Computed values

Crystal  Symmetry  System  Functional  Remark  Result
rhombohedral O6 Ru1 Ti1 V2  R3  -  MACE-MPA-0 (machine-learned potential)  without LO-TO splitting  highest zone-center phonon frequency 603 cm⁻¹
rhombohedral C1 N4 Nb4 Ti1  R3m  at 2.5 GPa  DFT-LDA  -  density of states within about 0.2 eV of the Fermi level 0.440 states/eV per atom